bixbyite In2O3, N interstitial defect, charge +2, spin 1/2, about C1 symmetry, nucleus: In with 5 O at 2.08 to 2.20 Å, 3.49 Å from the atom with the most spin
functional: PBEsol on HSE06 geometries
remark: the isotropic part lacks core polarization
Fermi contact hyperfine parameter a of ¹¹⁵In: 27.1 MHz
b(¹¹⁵In) (A∥ = a + 2b): 2.09 MHz

zinc-blende InP (F-43m), O on P's site next to O on P's site, charge +1, spin 1/2, about Cs symmetry, nucleus: In with 1 O at 2.43 Å and 2 P at 2.62 Å, with the most spin
functional: r2SCAN on HSE06 geometries
remark: this charge is never the stable one; the isotropic part lacks core polarization; in a test radical the isotropic part was over 25% off the all-electron value
Fermi contact hyperfine parameter a of ¹¹⁵In: 4282 MHz
b(¹¹⁵In) (A∥ = a + 2b): 81.3 MHz